PET-MAD-S 1.6 (machine-learned potential) gives Al2NP (space group R3m) a ΔE_f of -0.81 eV per atom.

LDA predicts that fluorite-type GeO2 has a ΔE_f of -1.37 eV per atom. Experiment gives GeO2 (phase not stated) a formation enthalpy of -551 kJ/mol, or -1.9 eV/atom (298 K).

r2SCAN+SOC gives Ta2W3S5Se5 (space group Cm, monoclinic) (remark: doubtful: it includes the strain energy of another functional's geometry) a ΔE_f of -0.86 eV per atom.

PBEsol gives Ba2TiSnO6 (space group Fm-3m) a ΔE_f of -2.77 eV per atom.

PBE predicts that ZrTaC2 (space group Pmm2, orthorhombic) has a ΔE_f of -0.19 eV per atom.

PBEsol predicts that Mg2Re2O7 (space group Fd-3m, cubic) has a ΔE_f of -1.82 eV per atom.

PBE gives Li2ZnTiH8 (space group P-1) (remark: doubtful: it includes the strain energy of another functional's geometry) a ΔE_f of -0.23 eV per atom.

PBEsol gives CoAgSn8 (space group C222, orthorhombic) a ΔE_f of -0.08 eV per atom.

MACE-MPA-0 (machine-learned potential) gives Co3Ag2Cu (space group P3m1, trigonal) a ΔE_f of 0.27 eV per atom.

r²SCAN predicts that NaLaHf2O6 (space group P4/mmm, tetragonal) has a ΔE_f of -3.49 eV per atom.

PBEsol predicts that BaPbSn2O6 (space group P4/mmm, tetragonal) (remark: doubtful: it includes the strain energy of another functional's geometry) has a ΔE_f of -1.85 eV per atom.

PBEsol predicts that Ba3P2O8 (space group R-3m) has a ΔE_f of -2.98 eV per atom. Experiment gives it a formation enthalpy of -998 kcal/mol (298 K).

PBE predicts that VPt3BSi3 (space group P6_3/m, hexagonal) has a ΔE_f of -0.12 eV per atom.

SevenNet-l3i5 (machine-learned potential) predicts that PdNi3GeSi3 (space group Pm, monoclinic) has a ΔE_f of -0.46 eV per atom.

PBEsol predicts that Pb2ZrSnO6 (space group P4/mmm, tetragonal) has a ΔE_f of -1.98 eV per atom.

SevenNet-0 (machine-learned potential) predicts that Sr4RuIrO8 (space group C2/m) has a ΔE_f of -2.04 eV per atom.

AM05 gives ordered PbSe0.5Te0.5 (space group R-3m, rhombohedral) (remark: doubtful: it includes the strain energy of another functional's geometry) a ΔE_f of -0.44 eV per atom.

PBE gives GeS (space group F-43m, cubic) a ΔE_f of 0.05 eV per atom. As measured, GeS (orthorhombic, Pnma) has a formation enthalpy of -69 kJ/mol.

PBEsol gives wurtzite CdTe (initial structure: wurtzite) a ΔE_f of -0.38 eV per atom. In experiments on CdTe (ZnS type, F-43m), the formation enthalpy is -24.33 kcal/mol, or -0.5275 eV/atom (298 K).

PBE gives La2ZnVO6 (space group P4/mmm, tetragonal) (remark: doubtful: it includes the strain energy of another functional's geometry) a ΔE_f of -2.64 eV per atom.

PBEsol predicts that In2AlGaS6 (space group P-6m2, hexagonal) has a ΔE_f of -0.64 eV per atom.

PBEsol gives MgTa2O6 (space group P42/mnm) a ΔE_f of -2.90 eV per atom.

PBEsol gives SnZnTe2 (space group Cm) a ΔE_f of -0.22 eV per atom.

LDA gives B2PSb (space group R3m, rhombohedral) (remark: doubtful: it includes the strain energy of another functional's geometry) a ΔE_f of 0.12 eV per atom.

PBEsol predicts that Ru3Co (space group Pmm2, orthorhombic) has a ΔE_f of 0.07 eV per atom.

PBE gives W2SSe3 (space group P-6m2) (remark: doubtful: it includes the strain energy of another functional's geometry) a ΔE_f of -0.60 eV per atom.

r2SCAN+D3(BJ) gives cubic HfO2 a ΔE_f of -3.76 eV per atom. Measurements on HfO2 (monoclinic, P21/c) find a formation enthalpy of -1144.7 kJ/mol (298 K).

SevenNet-0 (machine-learned potential) gives Sn4SSe2Te (space group Pm, monoclinic) (remark: doubtful: it includes the strain energy of another functional's geometry) a ΔE_f of -0.38 eV per atom.

r²SCAN predicts that GeSiO4 (space group C2) (remark: doubtful: it includes the strain energy of another functional's geometry) has a ΔE_f of -2.36 eV per atom.

AM05 gives ordered Cd0.25Zn0.75O (space group P3m1, trigonal) a ΔE_f of -1.40 eV per atom.

r2SCAN+D3(BJ) predicts that Ga2BN3 (space group R3) (remark: doubtful: it includes the strain energy of another functional's geometry) has a ΔE_f of -0.59 eV per atom.

r²SCAN gives IrNiSi2 (space group P4mm) a ΔE_f of -0.48 eV per atom.